hexagonal Zr₃GeB₄ (space group P6̄m2, No. 187), spin-orbit: if heavy by r²SCAN -> 300 K resistivity of 8-nm-wide square nanowires from r2SCAN, corrected for spin-orbit interaction where applicable 35.5 μΩ cm
rhombohedral Ba₂Cu₃ (space group R3̄m, No. 166), spin-orbit: if heavy by r²SCAN -> 300 K resistivity of 8-nm-wide square nanowires from r2SCAN, corrected for spin-orbit interaction where applicable 44.5 μΩ cm
Na2Ca2N (space group P-3m1), spin-orbit: if heavy by r²SCAN -> 300 K resistivity of 8-nm-wide square nanowires from r2SCAN, corrected for spin-orbit interaction where applicable 16.6 μΩ cm
Sc2MgTiB4N2 (space group R3m), spin-orbit: if heavy by r²SCAN -> 300 K resistivity of 8-nm-wide square nanowires from r2SCAN, corrected for spin-orbit interaction where applicable 39.5 μΩ cm
orthorhombic La₃As₂Se (space group Immm, No. 71), spin-orbit: if heavy by r²SCAN -> 300 K resistivity of 8-nm-wide square nanowires from r2SCAN, corrected for spin-orbit interaction where applicable 42.9 μΩ cm
rhombohedral Sc₅MgB₄N₄ (space group R3̄m, No. 166), spin-orbit: if heavy by r²SCAN -> 300 K resistivity of 8-nm-wide square nanowires from r2SCAN, corrected for spin-orbit interaction where applicable 45.4 μΩ cm
rhombohedral NaPdAl₄As₂ (space group R3̄m, No. 166), spin-orbit: if heavy by r²SCAN -> 300 K resistivity of 8-nm-wide square nanowires from r2SCAN, corrected for spin-orbit interaction where applicable 31.2 μΩ cm
tetragonal Na₃MgAs (space group P4/nmm, No. 129) by r²SCAN -> 300 K resistivity of 8-nm-wide square nanowires from r2SCAN, corrected for spin-orbit interaction where applicable 31.4 μΩ cm, τ_Drude (300 K, r2SCAN, SOC-corrected where applicable) 30.3 fs, r2SCAN Ziman electron-phonon resistivity at 77 K, SOC-corrected where applicable 3.25 μΩ cm, ħω_p (r²SCAN) 3.15 eV, r2SCAN phonon-limited temperature coefficient of resistivity α at 300 K with any correction for spin-orbit coupling 0.347 % per K, maximum-to-minimum directional resistivity ratio from r2SCAN with any spin-orbit coupling correction 1408.83
monoclinic CoNi₃Si₈ (space group C2/m, No. 12), spin-orbit: if heavy by r²SCAN -> 300 K resistivity of 8-nm-wide square nanowires from r2SCAN, corrected for spin-orbit interaction where applicable 33.5 μΩ cm
MgCoAl4 (space group Pmma), spin-orbit: if heavy by r²SCAN -> 300 K resistivity of 8-nm-wide square nanowires from r2SCAN, corrected for spin-orbit interaction where applicable 20.1 μΩ cm
Co3CuAl4Si2 (space group P-3m1), spin-orbit: if heavy by r²SCAN -> 300 K resistivity of 8-nm-wide square nanowires from r2SCAN, corrected for spin-orbit interaction where applicable 30.0 μΩ cm
hexagonal Mo₅As₄Se (space group P6̄m2, No. 187), spin-orbit: if heavy by r²SCAN -> 300 K resistivity of 8-nm-wide square nanowires from r2SCAN, corrected for spin-orbit interaction where applicable 28.7 μΩ cm